[r2SCAN meta-GGA] ν-DyBO3 (P-1): u_rms(Dy) along a at 298 K = 0.064 Å, u_rms(Dy) along b at 298 K = 0.063 Å, rms displacement of Dy along c at 298 K = 0.061 Å, u_rms(B) along a at 298 K = 0.069 Å, u_rms(B) along b at 298 K = 0.069 Å, rms displacement of B along c at 298 K = 0.069 Å